Calculated properties

| compound | space group | theory | result |
|---|---|---|---|
| ZrNi₄P₂ | P4₂/mnm, tetragonal | DFT-r2SCAN | Zr 4d PDOS at EF (states/eV/Zr atom) 1.09; Ni 3d PDOS at EF (states/eV/Ni atom) 0.93; P 3p PDOS at EF (states/eV/P atom) 0.31 |
| Mg₂Pt₅ZnB₂ | P4/mbm, tetragonal | DFT-r2SCAN | B-site field-gradient asymmetry parameter 0.43; magnitude of e²qQ/h at the B site 0.576 MHz; frequency of the uppermost B NQR line 0.297 MHz |
| Eu₃HgO | Pm-3m, cubic | r2SCAN+rVV10 | plasma energy ħω_p 2.93 eV; rms electron group velocity at EF 2.34 ×10⁵ m/s; electrical resistivity times electron MFP 22.4 ×10⁻¹⁶ Ω m²; degree of spin polarization of the current -75 % |
| C₆H₆ClN₅ | P2₁, monoclinic | r2SCAN+rVV10 | hydrostatic pressure coefficient of the energy gap 31.6 meV/GPa; theoretical derivative of the band gap with respect to ln V -0.53 eV; theoretical volume deformation potential of the minimum direct band gap -0.18 eV; K 16.8 GPa |
| Zr₆RhIn₂ | P-62m, hexagonal | DFT-r2SCAN | ρλ product along the least favorable axis 31.1 ×10⁻¹⁶ Ω m²; degree of spin polarization of the current 21 % |
| Pu₃Au₄Zn₂ | C2/m, monoclinic | DFT-r2SCAN | minimum Au–Zn interatomic distance 2.60 Å; minimum Pu–Au interatomic distance 3.08 Å |
| Ge₂VO₆ | P2₁/c, monoclinic | r2SCAN+U shifted to the HSE06 gap | refractive index at 589 nm at 8° to the c axis 1.93; b-axis refractive index at 589 nm 1.96; n(589 nm) nearly ⊥ bc 2.03 |
| MgHgO₂ | C2/c, monoclinic | DFT-HSE06 | theoretical smallest direct gap 3.72 eV; theoretical band gap in the presence of spin-orbit coupling 3.28 eV; theoretical direct gap Eg,dir with spin-orbit coupling included 3.61 eV |